Task: estimate the HSE06 ΔSCF on r2SCAN+rVV10 geometries result for a C atom (bonded to 3 H and C; one of 3 alike) of intact adsorbed dicobalt hexacarbonyl tert-butylacetylene on clean m-ZrO2(-111) (at a coverage of 0.75/nm²) (remark: its lab check passed, but had no case like this; at best metastable, as a reacted form is lower).
Answer: C 1s core-level binding energy (CLBE, from the surface's pre-adsorption vacuum level, aligned to one measured peak) 289.33 eV

Q: What does r2SCAN+rVV10 give for the reaction Si-O + H2 → Si-H + H-O of one molecule with one Si-O bond in densified amorphous SiO2 (at one 1.62 Å bond picked as typical, with the attacked Si bonded to 4 O, and the leaving O to 2 Si at an angle of 137° to the bond, before the molecule comes) (remark: the glass is a bond-switching model)?
A: The Bader charge on Si at the site of attack is 3.27 e and the Bader charge on the leaving O atom is -1.63 e.

Q: What does r2SCAN on r2SCAN+rVV10 geometries give for the adsorbed product of the step N2H4 → NH2* + NH2* (N2H4 dissociates at its N-N bond) on clean Al(111) surface (at a coverage of 0.91/nm²) (remark: the product may have lower forms)?
A: The Φ_(surface+adsorbate) is 3.29 eV.

Q: What does HSE06 on r2SCAN geometries give for BAs (F-43m) with Sn on 1.56% of the B sites (5.7×10²⁰ cm⁻³) (periodic array of neutral dopants, at the undoped r2SCAN lattice, no spin-orbit coupling) (remark: not checked against measurements)?
A: The impurity scattering potential for electrons (rms matrix element times cell volume) at q = 0.66 Å⁻¹ and 0.01 eV from the conduction band edge is 5 eV Å³.

Task: estimate the r2SCAN+rVV10 result for the band of the antisymmetric C-H stretch of CH3 bonded to C (2 modes per cell) at the reacting site before the step Et* → CH2=CH2* + H* (earlier: Et is adsorbed alone) on clean Ru(0001) surface (lateral cell size 1.0 nm²) (remark: not checked against measurements).
Answer: infrared intensity per cell for polarization perpendicular to the surface 4.8 km/mol

Q: What does r²SCAN give for an O atom (bonded to 2 Ga and 1 Zn; to 2 Ga and 2 Zn without the defect; 2.86 Å from the defect) at interstitial H (charge +1; as a hydroxyl; nearest metals Zn at 2.4 Å, Ga at 2.4 Å, Ga at 2.5 Å, Zn at 2.6 Å and Ga at 2.7 Å) in a-GaZnO (Ga:Zn = 2:1) (remark: not checked against measurements; a learned potential made the glass; without the cell's charged background, about 0.2 eV higher per unit of positive charge; with the core hole its sign may differ)?
A: The initial-state O 1s core-level binding energy shift relative to the O average in the defect-free film is 0.04 eV and the initial-state O 1s core-level binding energy shift relative to the same atom in the defect-free structure is 0.08 eV.

Q: What does HSE06 give for Al on Hf's site next to Y on Hf's site in HfO2 (Pca21) (charge -1, spin 1/2, about C1 symmetry, nucleus: O with 2 Hf at 2.05 to 2.09 Å and 1 Y at 2.13 Å, 2.93 Å from the atom with the most spin) (remark: this charge is never the stable one; the electron may be partly the host's own)?
A: The ¹⁷O isotropic hyperfine coupling constant is -3.53 MHz, the electron–nuclear dipolar coupling constant T for ¹⁷O (A∥ = A_iso + 2T) is -3.24 MHz, the ∫(ρ↑ − ρ↓) dV over the atom's Voronoi cell is 0.017 electrons, the s-orbital spin population in the atom's PAW sphere is 0.001 electrons and the l = 1 component of the spin population in the atom's PAW sphere is 0.015 electrons.

Q: What does optB86b-vdW on r2SCAN geometries give for Co on Nb's site in NbAl3 (I4/mmm) (remark: not checked against measurements)?
A: The heat of solution of cobalt (references: bulk Co and bulk Nb) is 1.53 eV.

Q: What does harmonic transition-state theory on rev-vdW-DF2 give for the reaction Co(acac)2* → Co(CH3C(O)CHC(CH2)O)(acac)* + H* on Si-terminated CoSi2(111) precovered with 4.7 I per nm² (1.49 nm² cell, acac: acetylacetonate) (remark: this method missed its lab check on clean surfaces' barriers; the layer rearranges into a higher form than its reference, and a lower one may exist; may be too fast, as any rise to the separated fragments isn't counted)?
A: The lg(k_fwd/s⁻¹) at 200 °C is 6.3, the lg(k_fwd/s⁻¹) at 300 °C is 7.1, the lg(k_fwd/s⁻¹) at 400 °C is 7.7 and the log₁₀ of the reaction probability per gas-surface collision at 300 °C, without blocking by the layer is -3.9.

Q: What does r2SCAN with HSE06 band edges give for Sc on the Ti site in tetragonal barium titanate (P4mm) (remark: the perfect host is probably unstable at 0 K; this method missed its lab check)?
A: The highest thermodynamically stable charge state is 1 e and the lower limit of the stable charge states is -1 e.

Task: estimate the r2SCAN+rVV10//rev-vdW-DF2 result for the reaction Pt(MeCp)(CH3)3* + O* → Pt(CH3)3* + cyclo[C(CH3)(O)CHCHCHCH]* on Pt(111) (remark: the same calculation in rev-vdW-DF2 missed its lab check; only an estimate, as no saddle converged).
Answer: activation energy relative to the separately adsorbed reactants 0.78 eV

Q: What does r2SCAN with semicore states give for an O atom (bonded to 1 In, 1 Ga and 1 Zn at 1.81 to 2.10 Å) in amorphous indium gallium zinc oxide with an atomic ratio of In:Ga:Zn = 2:3:1 (defect-free, melt-quenched sample 3) (remark: such values missed their lab check; a learned potential made the glass)?
A: The C_Q(¹⁷O) is 6.14 MHz.

Task: estimate the LAK on r2SCAN geometries result for an O atom (bonded to 3 In and 1 Ga at 2.01 to 2.27 Å) in a-InGaO (In:Ga = 1:5) (defect-free, melt-quenched sample 8) (remark: such values missed their lab check; a learned potential made the glass).
Answer: C_Q(¹⁷O) 2.74 MHz

Q: What does rev-vdW-DF2 give for adsorbed Cl atom on the Ru/Si-terminated RuSi(110) surface (CsCl-type lattice) pre-dosed with 12.3 F per nm² (simulation cell of 0.97 nm² in the surface plane) (remark: this method missed its lab check on clean surfaces; the surface itself rearranges; the layer rearranges into a lower form than its reference; the layer has a lower arrangement that the search missed; may include a further rebuilding of the surface)?
A: The adsorption energy, with more negative values meaning stronger binding is -2.87 eV.

Q: What does dielectric-dependent range-separated hybrid r2SCAN give for As_Sn in free-standing monolayer 1T-SnSe2 (remark: such values missed their lab check)?
A: The ε(1+/0) − Ev is 0.70 eV, the Ec − ε(1+/0) is 1.67 eV, the Fermi-level position of the +1/0 charge-state transition, with the vacuum level as zero is -6.35 eV, the ε(0/1-) − Ev is 1.32 eV, the Ec − ε(0/1-) is 1.04 eV and the Fermi-level position of the 0/-1 charge-state transition, with the vacuum level as zero is -5.73 eV.

Task: estimate the GGA-PBEsol result for in-plane Zr diffusion at the Ir(111)/TiN(111) coincidence interface (Ti-terminated TiN) (lattices matched 16:13 by surface cells, in-plane rotation 13.9°, TiN lattice strained to fit by 0.8% and 0.8%) (remark: the same calculation in r2SCAN missed its lab check; an idealized interface; metastable, as the host can rebuild around the defect).
Answer: migration energy of the substitutional zirconium–iridium vacancy complex along [-101] 2.80 eV and migration energy of the substitutional zirconium–iridium vacancy complex along [1-21] 2.80 eV

Q: What does DD-RSH-CAM give for Rh on the Al site in cubic Ga7AlAs8 (F-43m) (atomically ordered alloy) (remark: a lower state may be missing; a charge may not be stable)?
A: The zero-phonon line for electron capture in charge state +1 is 1.16 eV.

Q: What does r2SCAN-D4//ωB97X-D3(BJ) give for the gas-phase dissociative electron attachment e⁻ + La(NH2)(NEtMe)2 → La(NH2)(NEtMe)⁻ + NEtMe (remark: not checked against measurements)?
A: The thermodynamic threshold (T = 0 K) is 2.75 eV.

Task: estimate the r2SCAN+rVV10 result for the removal of one surface atom as GeO(g) on 2×1 dimer-reconstructed (100) face of Si0.5Ge0.5, with one H bonded to each dimer atom, once it has adsorbed 19.6 × 10¹⁴ O cm⁻² (lateral cell area of 1.23 nm²) (remark: not checked against measurements; a rebuilt layer, which a real surface needn't reach; an upper bound; one random arrangement of the alloy).
Answer: E_removal (easiest site found, any ligands from the surface) 4.91 eV

Q: What does LC-ωPBE-D3(BJ)/SMD//B3LYP-D4 give for wet-chemical oxidation of the Ge-Ge bond in the germanium model cluster GeH(GeH3)(OH)-GeH3 by aqueous H2O2 containing F⁻ (3 extra explicit H2O, preassociated etchant at 1 mol/L, concerted oxidation) (remark: this method missed its lab check)?
A: The ΔG of the reactant complex vs. separated reactants (25 °C) is 18.9 kJ mol⁻¹, the Gibbs energy barrier ΔG‡ from separated reactants, Ge-Ge and O-O rupture with 2 Ge-O bonds formed and 3 H transfers, 25 °C is 175.7 kJ mol⁻¹ and the Gibbs free energy of the product complex relative to the separated reactants at 25 °C is -348.6 kJ mol⁻¹.

Q: What does r²SCAN give for Sb on Ge's site next to interstitial O in diamond-cubic Ge (Fd-3m) (at the measured lattice, charge +1, C1 symmetry, local vibrational mode: the highest of 2, an asymmetric Ge-O-Ge stretch)?
A: The harmonic frequency is 836 cm-1, the harmonic vibrational frequency (64-site supercell, single k-point) is 833 cm-1 and the ¹⁸O-labelled mode wavenumber in the harmonic approximation (label replacing the ¹⁶O of the defect) is 793 cm-1.

Task: estimate the HSE06 band edges on the r2SCAN+rVV10 line-up result for the Pt(111)/Pca2_1-Hf0.5Zr0.5O2(111)/Pt(111) junction in short circuit (6 cation planes thick, ordered alloy, fcc Pt strained to fit the film, abrupt single-domain model, polarization counted from cubic fluorite, with 1/2 O removed and 1/2 N added for each outermost cation at its top interface, polarized away from the top interface) (remark: this method missed its lab check).
Answer: electron barrier height for polarization directed away from the interface 2.48 eV, EC − EF at the interface that the polarisation points towards 2.73 eV, hole injection barrier at the electrode from which the polarization points away 3.28 eV and Φp (P pointing toward the interface) 3.02 eV

Task: estimate the r2SCAN+rVV10 result for the reaction H2O(g) → O(surface) + H2(g) on initially bare Ir(100), after adsorbing 27.2 O per nm² (1.18 nm² cell) (remark: this method missed its lab check; a rebuilt layer, which a real surface needn't reach).
Answer: mean ΔE_rxn from zero up to this coverage 1.11 eV

Task: estimate the harmonic transition-state theory on rev-vdW-DF2 result for the reaction AlH(acac)* → Al(acac)* + H* on Al-terminated Ni2Al3(10-11) (acac: acetylacetonate) (remark: this method missed its lab check on barriers; an earlier saddle may be higher).
Answer: lg(k_fwd/s⁻¹) at 200 °C 7.6, lg(k_fwd/s⁻¹) at 300 °C 8.6, lg(k_fwd/s⁻¹) at 400 °C 9.4 and log10 of the reverse rate constant in s⁻¹ at 300 °C, per site at unit coverages 10.4

Q: What does ωB97M-V/SMD//B3LYP-D4 give for the aqueous oxidation of the Ge-Si bond of GeH2-Si on an edge of a ten-atom cage cut from silicon and capped with H, as on a (100) face, with Si elsewhere (a cluster model of SiGe) by peracetic acid (explicit solvation by 3 extra waters, 1 molar etchant, oxidation in more than one elementary step) (remark: this method missed its lab check; ωB97M-V's barriers for Ge and SiGe are far above those from measured etch rates)?
A: The gas-phase electronic contribution to ΔG‡ at 25 °C is 107.7 kJ mol⁻¹, the solvation contribution to the Gibbs free energy of activation (implicit solvent, 25 °C) is -47.4 kJ mol⁻¹, the ΔZPE term of the free-energy barrier ΔG‡ at 25 °C is -2.9 kJ mol⁻¹, the thermal enthalpy correction to ΔG‡ (excluding ZPE) at 25 °C is 3.0 kJ mol⁻¹ and the entropy correction (-TΔS) to the Gibbs activation energy at 25 °C is 50.9 kJ mol⁻¹.

Q: What does PBEsol on r2SCAN geometries give for Be on the B site in hexagonal zirconium diboride (P6/mmm) (remark: not checked against measurements; may not be converged with the cell's size)?
A: The heat of solution of beryllium (references: bulk Be and bulk B) is 0.97 eV.

Q: What does r2SCAN+rVV10 give for the band of the rock of NH2 bonded to Hf and Si (mixed with the twist of NH2 bonded to Hf and Si; one mode per cell) at the reacting site before the step N-H* + N-HfCl3* → (N)2HfCl2* + HCl (earlier: HfCl4 binds at N-H and loses Cl as HCl) on β-Si3N4(0001) with 6.0 NH2/nm² and 6.0 NH/nm² (lateral cell size 1.5 nm²) (remark: not checked against measurements)?
A: The infrared intensity per cell for polarization perpendicular to the surface is 0.0 km/mol.

Q: What does r2SCAN-D4//ωB97X-D3(BJ) give for the precursor complex for the gas-phase WCl5 + GeH2 → W(GeH2Cl)Cl4 insertion (S = 1/2) (remark: not checked against measurements; strong spin-orbit coupling is left out)?
A: The enthalpy at 298 K with respect to the infinitely separated reactants is -120.3 kJ mol⁻¹.

Task: estimate the harmonic transition-state theory on r2SCAN+rVV10//rev-vdW-DF2 result for the reaction MoH2(EtCp)2* → MoH2(cyclo[C(CHCH3)CHCHCHCH])(EtCp)* + H* on Mo(110) precovered with 9.1 H per nm² (simulation cell of 1.75 nm² in the surface plane) (remark: the same calculation in rev-vdW-DF2 missed its lab check on clean surfaces' barriers; an adsorbate's ring lies on the surface, and has nearly left its metal; may be too fast, as any rise to the separated fragments isn't counted).
Answer: lg(k_fwd/s⁻¹) at 200 °C 7.0, lg(k_fwd/s⁻¹) at 300 °C 7.9 and lg(k_fwd/s⁻¹) at 400 °C 8.6

Task: estimate the r2SCAN+rVV10 result for a neutral Sb atom on N's site in H-covered GaN(0001) (H on three top atoms in four, 1.05 nm² cell).
Answer: d_avg of the Sb–host bonds with Sb in atomic layer 6 2.52 Å

Task: estimate the r2SCAN+rVV10 result for a gain peak (mostly the symmetric Sn-H stretch of SnH2 bonded to Ge) in the infrared difference spectrum (after less before, reacting groups only, field normal to the surface, 20 cm-1 line width) of the step SnH4(g) → SnH3* + H* (at neighbouring atoms of two dimers in one row (bare Si and bare Ge)) on silicon (001) (clean, 2x1 reconstruction) (lateral cell size 2.4 nm²) (remark: not checked against measurements; the product may have lower forms).
Answer: IR intensity increase ΔI per cell, as one line of the same peak height 63 km/mol

Task: estimate the GGA-PBEsol result for a single In adatom on diamond(111) passivated by one H per top-layer C atom (remark: the same calculation in r2SCAN+rVV10 missed its lab check on barriers; a barrier under about 0.01 eV isn't resolved).
Answer: surface migration energy by the hopping mechanism, easiest direction 0.006 eV